First-principles data

Within DFT (r2SCAN), Ta4Rh9Pt7 (Pm) is found to have a bulk elastic modulus of 274 GPa.